formula; system; functional; remark; result
isolated neutral Ge–Sr diatomic system; lowest-lying state found, rV(r)/(Z_1Z_2) in atomic units; scalar-relativistic r2SCAN; not checked against measurements; "screening function (1.3 Å apart) 0.00328; screening function (1.4 Å apart) 0.00237; screening function (1.5 Å apart) 0.00171; screening function (1.6 Å apart) 0.00122; screening function (1.8 Å apart) 0.000610; screening function (2 Å apart) 0.000284"
isolated neutral O–Zn diatomic system; lowest-lying state found, rV(r)/(Z_1Z_2) in atomic units; scalar-relativistic r2SCAN; not checked against measurements; "screening function (0.4 Å apart) 0.107; screening function (0.45 Å apart) 0.0840; screening function (0.5 Å apart) 0.0665; screening function (0.6 Å apart) 0.0430; screening function (0.7 Å apart) 0.0289; screening function (0.8 Å apart) 0.0196"
isolated neutral Nb–In diatomic system; lowest-lying state found, rV(r)/(Z_1Z_2) in atomic units; scalar-relativistic r2SCAN; not checked against measurements; "screening function (0.35 Å apart) 0.0974; screening function (0.4 Å apart) 0.0765; screening function (0.45 Å apart) 0.0612; screening function (0.5 Å apart) 0.0501; screening function (0.6 Å apart) 0.0347; screening function (0.7 Å apart) 0.0239"
isolated neutral Mo–Ir diatomic system; lowest-lying state found, rV(r)/(Z_1Z_2) in atomic units; scalar-relativistic r2SCAN; not checked against measurements; "screening function (0.8 Å apart) 0.0114; screening function (0.9 Å apart) 0.00758; screening function (1 Å apart) 0.00503"
isolated neutral Se–Hf diatomic system; lowest-lying state found, rV(r)/(Z_1Z_2) in atomic units; scalar-relativistic r2SCAN; "not checked against measurements; lacks spin-orbit coupling, which matters here"; "screening function (1.6 Å apart) 0.000465; screening function (1.8 Å apart) 1.26e-05; screening function (2 Å apart) -0.000226; screening function (2.2 Å apart) -0.000335"
isolated neutral Li–Te diatomic system; lowest-lying state found, rV(r)/(Z_1Z_2) in atomic units; scalar-relativistic r2SCAN; not checked against measurements; "screening function (0.35 Å apart) 0.142; screening function (0.4 Å apart) 0.117; screening function (0.45 Å apart) 0.0976; screening function (0.5 Å apart) 0.0828; screening function (0.6 Å apart) 0.0599; screening function (0.7 Å apart) 0.0427"
isolated neutral Zn–Os diatomic system; lowest-lying state found, rV(r)/(Z_1Z_2) in atomic units; scalar-relativistic r2SCAN; "not checked against measurements; lacks spin-orbit coupling, which matters here"; "screening function (1.6 Å apart) 0.000508; screening function (1.8 Å apart) 0.000192; screening function (2 Å apart) 2.52e-05; screening function (2.2 Å apart) -4.76e-05; screening function (2.4 Å apart) -6.9e-05"
isolated neutral H–Nb diatomic system; lowest-lying state found, rV(r)/(Z_1Z_2) in atomic units; scalar-relativistic r2SCAN; not checked against measurements; "screening function (0.6 Å apart) 0.0649; screening function (0.7 Å apart) 0.0444; screening function (0.8 Å apart) 0.0302; screening function (0.9 Å apart) 0.0200; screening function (1 Å apart) 0.0125; screening function (1.1 Å apart) 0.00675"
an isolated pair of neutral Ar and Fe atoms; lowest electronic state found, the interaction energy over the bare nuclei's repulsion; scalar-relativistic r2SCAN; not checked against measurements; "screening function (0.2 Å apart) 0.265; screening function (0.25 Å apart) 0.207; screening function (0.3 Å apart) 0.162; screening function (0.35 Å apart) 0.127; screening function (0.4 Å apart) 0.101; screening function (0.45 Å apart) 0.0817"
an isolated pair of neutral Rb and Ag atoms; lowest electronic state found, the interaction energy over the bare nuclei's repulsion; scalar-relativistic r2SCAN; not checked against measurements; "screening function (2.2 Å apart) 3.53e-05; screening function (2.4 Å apart) -6.01e-05; screening function (2.6 Å apart) -0.000121"
isolated neutral Nb–Ir diatomic system; lowest-lying state found, rV(r)/(Z_1Z_2) in atomic units; scalar-relativistic r2SCAN; "not checked against measurements; lacks spin-orbit coupling, which matters here"; "screening function (1.1 Å apart) 0.00334; screening function (1.2 Å apart) 0.00217; screening function (1.3 Å apart) 0.00137; screening function (1.4 Å apart) 0.000807; screening function (1.5 Å apart) 0.000424; screening function (1.6 Å apart) 0.000165"
isolated neutral Mo–Cs diatomic system; lowest-lying state found, rV(r)/(Z_1Z_2) in atomic units; scalar-relativistic r2SCAN; not checked against measurements; "screening function (1.4 Å apart) 0.00238; screening function (1.5 Å apart) 0.00172; screening function (1.6 Å apart) 0.00124; screening function (1.8 Å apart) 0.000634; screening function (2 Å apart) 0.000329; screening function (2.2 Å apart) 0.000169"
isolated neutral Se–Hg diatomic system; lowest-lying state found, rV(r)/(Z_1Z_2) in atomic units; scalar-relativistic r2SCAN; not checked against measurements; screening function (2.4 Å apart) -2.23e-05
isolated neutral H–Re diatomic system; lowest-lying state found, rV(r)/(Z_1Z_2) in atomic units; scalar-relativistic r2SCAN; "not checked against measurements; lacks spin-orbit coupling, which matters here"; "screening function (0.45 Å apart) 0.0743; screening function (0.5 Å apart) 0.0607; screening function (0.6 Å apart) 0.0406; screening function (0.7 Å apart) 0.0272; screening function (0.8 Å apart) 0.0180; screening function (0.9 Å apart) 0.0115"
an isolated pair of neutral Mo and Ag atoms; lowest electronic state found, the interaction energy over the bare nuclei's repulsion; scalar-relativistic r2SCAN; not checked against measurements; "screening function (0.3 Å apart) 0.122; screening function (0.35 Å apart) 0.0978; screening function (0.4 Å apart) 0.0770; screening function (0.45 Å apart) 0.0614; screening function (0.5 Å apart) 0.0501; screening function (0.6 Å apart) 0.0344"
isolated neutral Ba–W diatomic system; lowest-lying state found, rV(r)/(Z_1Z_2) in atomic units; scalar-relativistic r2SCAN; "not checked against measurements; lacks spin-orbit coupling, which matters here"; "screening function (1.2 Å apart) 0.00267; screening function (1.3 Å apart) 0.00189; screening function (1.4 Å apart) 0.00133; screening function (1.5 Å apart) 0.000923; screening function (1.6 Å apart) 0.000620; screening function (1.8 Å apart) 0.000251"